| compound | space group | case | method | net spin moment of the cell [μB] | largest spin moment on one atom [μB] | largest orbital moment on one atom, in size [μB] |
|---|---|---|---|---|---|---|
| alpha-B | R-3m | Fe substituting for B (6-fold site), 1 in 48 | PBEsol+SOC | 1 | 0.635 | 0.007 |